Calculated properties

[SG4] MoTi2V2C5 (R3m), point defect Ti_V× (site 2 of 2), 40-atom simulation cell, with respect to the elemental phases (remark: doubtful: it includes the strain energy of another functional's geometry): defect formation energy = -0.88 eV
[PBEsol] (10-10)-oriented AlTi2 surface (P-62m), t_film = 13.0 Å: density of states within about 0.2 eV of the Fermi level = 0.817 states/eV per atom
[HSE06] Hf6GeAs2 (P31m), point defect Nb_Hf (12-fold site), substitution level 1/18 (remark: doubtful: it includes the strain energy of another functional's geometry): substitution energy = 0.41 eV
[r²SCAN] RbScTe2 (P63/mmc), neutral Rb interstitial, 32-atom cell (remark: doubtful): net spin moment of the cell = 0.328 μB, largest spin moment on one atom = 0.031 μB
[PBEsol] (11-20)-oriented BiScSr2O6 surface (R-3), t_film = 5.8 Å: calculated smallest direct gap = 1.450 eV
[optB86b-vdW] HC2N3 (Cmc21), (110) surface, 3.9 Å film: electron affinity = 3.87 eV
[r2SCAN+rVV10] InSrP (P3m1), point defect v_Sr×, supercell size: 27 atoms (remark: doubtful): net spin moment of the cell = 0.168 μB, largest spin moment on one atom = 0.019 μB
[r²SCAN] V3W (Fm-3m): volume = 13.9 Å³/atom
[r2SCAN+rVV10] MgBi2O6 (P42/mnm), Pb substituting for Bi, 1 in 8: calculated widest gap near the Fermi level = 0.246 eV, calculated gap between filled and empty levels = 0.000 eV; vs expt.: undoped MgBi2O6 (P42/mnm): optical gap = 1.8 eV (diffuse reflectance)
[MS-PBEl] MoW2Ta, film, in (010) orientation,, slab thickness of about 11 Å, surface indexed in the ordered cell: density of states within about 0.2 eV of the Fermi level = 0.617 states/eV per atom
[r²SCAN] Au5AgGa (P4/mmm), neutral Ga-on-Ag antisite, 28-atom cell: density of states within about 0.4 eV of the Fermi level = 0.287 states/eV per atom
[MACE-MPA-0 (machine-learned potential)] MgNiIn (Pnma), (100) surface, 12.8 Å film: surface energy = 0.92 J/m2
[PBEsol] SnCsFBr2 (P-1), point defect Br_i×, supercell size: 30 atoms (remark: doubtful: it relaxed to a cell whose proportions differ from the given one's by over 8%): calculated widest gap near the Fermi level = 2.011 eV, calculated gap between filled and empty levels = 0.096 eV
[PBEsol] CoRh4 (C2/m): energy of formation = 0.04 eV/atom
[PBEsol] CuCoAc2O6 (C2/m), point defect v_Cu×, supercell size: 40 atoms: mean outward shift of the defect site's first shell of neighbours = 0.095 Å, largest shift of a host atom = 0.148 Å
[PBE0] V3BaO8 (P2_1/m), point defect Sr_Ba, substitution level 1/4: calculated gap between filled and empty levels = 3.553 eV, net spin moment of the cell = 4 μB, largest spin moment on one atom = 0.766 μB